At the r2SCAN meta-GGA level, a neutral O vacancy (VO) in LaYO$_2$ (R$\bar{3}$m, rhombohedral) shows a change in total supercell magnetisation on introducing a vacancy of 0.00 Bohr magnetons.
According to r2SCAN+rVV10, MgBeSi2As4 (I-4) has a calculated density of 3.85 g/cm^3, an energy relative to competing phases of 47 meV per atom and an E$_{coh}$ of 3.75 eV per atom.
At the r2SCAN+rVV10 level, LaIn$_3$S$_6$ (P2$_1$/m, monoclinic) shows an enthalpy of formation of -1.2 eV per atom.
According to r2SCAN meta-GGA, the TiRhSi(201) surface (Pnma, orthorhombic) has an electron work function of 4.2 eV.